* ferroelectric LiNbO3 (R3c), Ga on Nb's site: r2SCAN with HSE06 band edges (remark: a charge may not be stable; the carriers may be the host's own; a further charge may be stable) highest stable charge 4 e